thermal ALD of RhAl on Al/Rh-terminated RhAl(110) from Rh(C2H4)2Cp, then Al(CH3)3, then H2, doses: 10 Pa for 2 s then 100 Pa for 10 s then 100 Pa for 10 s, with 5 s purges | a mean-field microkinetic model on r2SCAN+rVV10//rev-vdW-DF2 (worse than guessing on published processes) (remark: this model missed its lab check; the model has no sink for the precursor's carbon, so any that stays limits growth; self-limited growth, off the film's composition, with solid Al4C3 favoured) | net Al growth per cycle (300 °C): 4.7 atoms/nm² | net Rh growth per cycle (300 °C): 2.6 atoms/nm²